Computed values

Calculations on ZrSbSe2 [P-3m1] with r²SCAN+rVV10 yield a first-step mass loss due to Se release of 21.3 %.
Calculations on samarium manganite (SmMnO₃) [No. 62] with r²SCAN+U (remark: 4f moments left out) yield a maximum local magnetic moment of 3.35 μ_B, a magnetic polarization J of 0.79 T and an energy of the lowest non-ferromagnetic order relative to the ferromagnetic state of 5 meV per magnetic atom.
With r²SCAN+rVV10, we obtain for AuNa₄Sb₂ [No. 166] a net spin moment of 0.00 μB/atom.
In the lab, YFeO3 (Pnma) shows a band gap of 2.6 eV (n-type electrode). Calculations on yttrium orthoferrite (YFeO₃) [No. 194] with r²SCAN+U yield a calculated min. direct gap of 2.05 eV.
With r²SCAN+rVV10, we obtain for Li5PO [Cmc21] a formation energy of -1.27 eV per atom.
Calculations on Sn₂SbSe₂I₃ [No. 36] with HSE06 yield a calculated min. direct gap of 1.39 eV.
With r2SCAN, we obtain for Os₂NiO₆ [No. 163] a calculated bandgap energy of 0.18 eV.
Calculations on nickel trifluoride (NiF₃) [No. 149] with r2SCAN yield a maximum local magnetic moment of 1.73 μ_B, a magnetic polarization J of 0.23 T and an energy of the lowest non-ferromagnetic order relative to the ferromagnetic state of 0.0 meV per magnetic atom.
Experiment gives LiF (Fm-3m) a bulk modulus of 67.1 GPa. Calculations on LiF [Fm-3m] with r²SCAN, Reuss's bound at 300 K yield a r2SCAN-calculated K_Reuss at 300 K of 66.4 GPa.
Calculations on Ba3In2Sn2 [Immm] with r2SCAN yield a formation energy of -0.75 eV per atom.
With PBE, we obtain for half-Heusler AlLiGe a D_calc of 3.25 g/cc and a cohesive energy Ec of 3.22 eV per atom.
Calculations on lithium magnesium germanate (Li₂MgGeO₄) [No. 20] with r2SCAN yield a volume of 11.3 Å³ per atom.
With r²SCAN+rVV10, we obtain for NiMnO3 [P212121] a D_calc of 5.98 g/cc, a decomposition energy (negative if stable) of 160 meV/atom and a cohesive energy Ec of 5.03 eV per atom.
With r2SCAN, we obtain for Cd₂SrI₆ [No. 164] a D_calc of 4.83 g/cc, a decomposition energy (negative if stable) of 26 meV/atom and a cohesive energy Ec of 2.39 eV per atom.
Calculations on MnCoPt2Al2 [P4/mmm] with r2SCAN yield a D_calc of 11.42 g/cc, a cohesive energy Ec of 5.19 eV per atom and a DOS(EF) of 0.385 per eV per atom.
Calculations on Ti₂BeO₃ [No. 189] with r²SCAN+U yield a compression modulus of 164 GPa.
With r²SCAN+rVV10, we obtain for LiAg2SbS3 [Cc] a D_calc of 4.97 g/cc, a decomposition energy (negative if stable) of 30 meV/atom and a cohesive energy Ec of 3.33 eV per atom.
With r2SCAN, we obtain for Au₂Ni₃Hf [No. 36] a net spin moment of 0.00 μB/atom.
Calculations on Co₂HgO₄ [No. 227] with r2SCAN yield a D_calc of 8.53 g/cc, a decomposition energy (negative if stable) of 39 meV/atom and a cohesive energy Ec of 4.06 eV per atom.
With r²SCAN+U, with Nd³⁺ and U = 5 eV, we obtain for fergusonite neodymium niobate (U: 5, valence: 3) a top of the occupied 4f states (r2SCAN+U) of -1.9 eV and a position of the lowest unoccupied 4f level (r2SCAN+U) of 5.0 eV.
Calculations on TiFeCoSi [P4/nmm] (double counting: fixed, kelvin: 600) with PBEsol+DMFT at 600 K with a fixed double counting, paramagnetic yield a paramagnetic DMFT band gap of 0.0 eV, an effective mass enhancement from dynamical mean-field theory of 1.7, a γ_DMFT per f.u. of 14.7 mJ/(mol K²), a maximum persistent local magnetic moment along one axis in the paramagnetic state (DMFT) of 0.4 μ_B and a maximum root-mean-square z component of the instantaneous local moment in DMFT of 1.65 μ_B.
Calculations on Rh3Sb [Pm-3m] with r2SCAN yield a volume of 15.1 Å³ per atom.
With r2SCAN, we obtain for MnI2·4H2O [P4/m] a r²SCAN-calculated μ_0M_s of 0.00 T.
Calculations on Na₃Ni₄O₁₀ [No. 8] with r2SCAN yield a formation energy of -1.10 eV per atom.
Calculations on MgLi₂S₂ [No. 164] with r2SCAN yield a volume of 16.1 Å³ per atom.
With HSE06, we obtain for ThAu₂CaO₄ [No. 12] a calculated bandgap energy of 3.82 eV.
Calculations on CsCr5Se8 [C2/m] with r2SCAN yield a D_calc of 5.36 g/cc and a cohesive energy Ec of 3.67 eV per atom.
With r2SCAN, we obtain for thallium tetrafluoroaluminate (TlAlF₄) [No. 123] a net spin moment of 0.00 μB/atom.
Calculations on MnLa₃As₃O [No. 160] with r2SCAN yield a D_calc of 5.98 g/cc and a cohesive energy Ec of 5.20 eV per atom.
With r²SCAN+rVV10, we obtain for Ba₂RaBr₆ [No. 71] a net spin moment of 0.00 μB/atom.
With r2SCAN, we obtain for RuLuO₄ [No. 29] a calculated bandgap energy of 0.67 eV.
With RPBE against the same mixture, we obtain for SnPd₂Li₂ [No. 160] (compare: mixture) a ΔE_RPBE vs. competing-phase mixture of 15 meV/atom.